Calculated properties

According to r2SCAN+rVV10, Ag2ReCl6 (space group R-3) has a net magnetic moment of 0.00 μB per atom. According to r²SCAN, Na3B3O4(OH)4 (space group Cc) has a largest shear thickness coupling k2 of 5.4 %, a largest clamped film e31f of 0.61 C/m² and a largest harvesting figure of 6.0 GPa. According to r2SCAN+U and HSE06, Ni2FeTaO6 (space group R3) has an elastic constant (C11) of 325 GPa, an elastic constant (C12) of 149 GPa, an elastic constant (C13) of 140 GPa, an elastic constant (C33) of 297 GPa, an elastic constant (C44) of 79.8 GPa and an elastic constant (C14) of 5.5 GPa. At the r²SCAN level, PrP3O9 (space group C2221) shows a powder d of 0.34 pm/V, a largest d with pump and harmonic polarised alike of 0.46 pm/V and a Miller ratio of 0.076 pm/V. At the r2SCAN + SOC level, electrons as charge carriers in monoclinic Y2MgTe4 (space group C2/m, no. 12) (remark: The undoped crystal's own electrons and holes change the coefficient by 10 μV/K or more up to 10¹⁸ per cm³ at 900 K, and the second set's often at heavier doping and lower temperature too. Those values hang on the gap, and on giving electrons and holes the same relaxation time. r2SCAN usually makes a gap too narrow. HSE06 gives these bands a gap of 1.25 eV) shows a Seebeck coefficient at 300 K (doping 1e+18 per cm³) of -572 μV/K, a Seebeck coefficient at 300 K (doping 1e+19 per cm³) of -378 μV/K, a Seebeck coefficient at 300 K (doping 1e+20 per cm³) of -203 μV/K and a Seebeck coefficient at 300 K (doping 1e+21 per cm³) of -61 μV/K. At the r²SCAN level, trigonal LiCrS2 (space group P-3m1, no. 164) (temp. 300 K) shows a lattice thermal conductivity (a) of 14 W/(m K), a lattice thermal conductivity (b) of 14 W/(m K) and a lattice thermal conductivity (c) of 2.7 W/(m K). According to r2SCAN+U, epsilon-FeO(OH) (space group Pmn21) (at 600 K) has a median free path (heat carriers) of 12 nm, a median speed (heat carriers) of 4.0 km/s and a median lifetime (heat carriers) of 2.7 ps. At the r2SCAN + SOC level, mobile holes (h⁺) in monoclinic Li4(OH)3Cl (space group P21/m, no. 11) (remark: The holes are so heavy that they may hop rather than move in bands, which the calculation assumes) shows a Seebeck coefficient at 900 K (doping 1e+18 per cm³) of 876 μV/K, a Seebeck coefficient at 900 K (doping 1e+19 per cm³) of 678 μV/K, a Seebeck coefficient at 900 K (doping 1e+20 per cm³) of 480 μV/K and a Seebeck coefficient at 900 K (doping 1e+21 per cm³) of 282 μV/K. At the r2SCAN + SOC level, electrons as charge carriers in tetragonal CuAlTe2 (space group I-42d, no. 122) shows a Seebeck coefficient at 300 K (doping 1e+18 per cm³) of -542 μV/K, a Seebeck coefficient at 300 K (doping 1e+19 per cm³) of -348 μV/K, a Seebeck coefficient at 300 K (doping 1e+20 per cm³) of -182 μV/K and a Seebeck coefficient at 300 K (doping 1e+21 per cm³) of -67 μV/K. At the r2SCAN and HSE06 level, orthorhombic SrFe2OS2 (space group Pmmn, no. 59) shows a strongest infrared line of 587 cm-1, a strongest infrared line's intensity of 1302 km/mol, a total infrared intensity of 3041 km/mol and a highest polar longitudinal frequency of 688 cm-1. According to r2SCAN + SOC, hexagonal Ba3ScTe5 (space group P63/mcm, no. 193) (remark: The undoped crystal's own electrons and holes change the coefficient by 10 μV/K or more up to 10²⁰ per cm³ at 300 K, up to 10²¹ at 600 K and up to 10²¹ at 900 K, and the second set's often at heavier doping and lower temperature too. Those values, of which some even have their sign reversed, hang on the overlap, and on giving electrons and holes the same relaxation time. r2SCAN can close a real gap. HSE06 gives these bands no gap) has a undoped Seebeck coefficient with scattering by density of states (300 K) of 85 μV/K, a undoped Seebeck coefficient with scattering by density of states (600 K) of 76 μV/K and a undoped Seebeck coefficient with scattering by density of states (900 K) of 67 μV/K. At the r2SCAN + SOC level, electrons as charge carriers in CdI2-type HfTe2 (remark: The undoped crystal's own electrons and holes change the coefficient by 10 μV/K or more up to 10²¹ per cm³ at 300 K, up to 10²¹ at 600 K and up to 10²¹ at 900 K, and the second set's often at heavier doping and lower temperature too. Those values hang on the overlap, and on giving electrons and holes the same relaxation time. r2SCAN can close a real gap. HSE06 gives these bands no gap) shows a highest power factor over relaxation time (300 K) of 9.7 ×10¹⁰ W/(m K² s), a highest power factor over relaxation time (600 K) of 26 ×10¹⁰ W/(m K² s) and a highest power factor over relaxation time (900 K) of 41 ×10¹⁰ W/(m K² s).